Compound; Space group; Method; ΔH_f [eV atom⁻¹]
triclinic Al4GaInSc6N12; #2; PBEsol; -1.42